Simulation summary

A neutral vacant oxygen site in ScMnAsO [P4/nmm] (32-atom cell, μi = μi(pure element)) was studied in DFT-HSE06 (remark: doubtful: it includes the strain energy of another functional's geometry), where its formation energy equals 5.07 eV.